Calculated properties

N12 gives an indium-on-cobalt substitution in Co2ZrSi2 [I4/mmm, tetragonal] (In doping level: 25%) a density of states within about 0.4 eV of the Fermi level of 0.559 states/eV per atom.
rev-vdW-DF2 predicts that a tellurium-on-cobalt substitution in delafossite PtCoO2 (1 in every 7 substituted) has a density of states within about 0.4 eV of the Fermi level of 0.497 states/eV per atom.
SG4 gives Zr7SnNb2C4N6 [P1, triclinic] (dopants close together) a density of states within about 0.4 eV of the Fermi level of 0.276 states/eV per atom.
DFT (r2SCAN) gives a cadmium-on-magnesium substitution in MgZrRhZn [F-43m, cubic] (1 in every 8 substituted) a density of states within about 0.4 eV of the Fermi level of 0.608 states/eV per atom.
vdW-DF-cx gives neutral interstitial nitrogen in CaZn4Al2 [I4/mmm, tetragonal] (supercell of 28 atoms) a density of states within about 0.4 eV of the Fermi level of 0.332 states/eV per atom.
DFT (r2SCAN) gives ThSi2-type YSi2 a density of states within about 0.4 eV of the Fermi level of 0.412 states/eV per atom.
optPBE-vdW gives Hf3Zr2S8Te2 [Cm, monoclinic] a density of states within about 0.4 eV of the Fermi level of 0.156 states/eV per atom.
r2SCAN+D3(BJ)-ATM gives La substituting for Sr (next to 4 In and 3 Sn) in Sr2InSn [P21/m] (1 in 16) a density of states within about 0.4 eV of the Fermi level of 0.474 states/eV per atom.
DFT (PBEsol) predicts that Mo substituting for Si (12-fold site) in C49 TiSi2 [Cmcm] (25% Mo) has a density of states within about 0.4 eV of the Fermi level of 0.507 states/eV per atom.
BEEF-vdW gives Ag7Sn [Fm-3m, cubic] (remark: doubtful) a density of states within about 0.4 eV of the Fermi level of 0.294 states/eV per atom.
DFT (r2SCAN) predicts that Ir7Al [Fm-3m, cubic] has a density of states within about 0.4 eV of the Fermi level of 0.746 states/eV per atom.
v2-sregTM gives Ru3GaAl2 [Cmmm] a density of states within about 0.4 eV of the Fermi level of 0.760 states/eV per atom.
DFT (PBEsol) gives Ba2MgZn3Ga4 [C222, orthorhombic] a density of states within about 0.4 eV of the Fermi level of 0.529 states/eV per atom.
MS1 predicts that Hf2Ta3Sb4 [Cm, monoclinic] has a density of states within about 0.4 eV of the Fermi level of 0.579 states/eV per atom.
SG4 gives a neutral silicon monovacancy (site 4 of 5) in Pt2Ni6Ge3Si5 [Pm, monoclinic] (supercell of 32 atoms) a density of states within about 0.4 eV of the Fermi level of 0.328 states/eV per atom.
MS1 gives Ba3Sr3AgZn2 [P31m, trigonal] a density of states within about 0.4 eV of the Fermi level of 1.230 states/eV per atom.
DFT (r2SCAN) gives Hf3ZrRh2 [P4/mmm, tetragonal] a density of states within about 0.4 eV of the Fermi level of 0.792 states/eV per atom.
SOGGA11 gives a hafnium-on-titanium substitution (site 3 of 5) in Ti5V3Al2N6 [P3m1, trigonal] (Hf doping level: 20%) a density of states within about 0.4 eV of the Fermi level of 0.557 states/eV per atom.
hybrid DFT (HSE06) gives neutral chromium on the aluminum site (next to 12 Al) in CrAl7 [Fm-3m, cubic] (supercell of 32 atoms) a density of states within about 0.4 eV of the Fermi level of 0.340 states/eV per atom, a spin polarisation near the Fermi level of 8.78 % and a largest spin moment on one atom of 3.662 μB.
HSE03 gives La4BiAsSe2 [P2/m, monoclinic] a density of states within about 0.4 eV of the Fermi level of 0.377 states/eV per atom.
DFT (PBEsol) gives Zr substituting for Hf (3-fold site) in Hf4Bi2SbP [P-3m1] (25% Zr) a density of states within about 0.4 eV of the Fermi level of 0.312 states/eV per atom.
HISS predicts that a lithium-on-germanium substitution in A15 Nb3Ge [Pm-3n, cubic] (Li doping level: 12.5%) (remark: doubtful: the average over energy may be far from the value at the Fermi level itself, and can even change the other way) has a density of states within about 0.4 eV of the Fermi level of 0.782 states/eV per atom.
N12 gives La3AgAl3Ge2 [P31m] a density of states within about 0.4 eV of the Fermi level of 0.493 states/eV per atom.
hybrid DFT (HSE06) predicts that In substituting for Cm in CmO2 [Fm-3m] (1 in 8) (remark: doubtful) has a density of states within about 0.4 eV of the Fermi level of 0.220 states/eV per atom and a spin polarisation near the Fermi level of 100 %.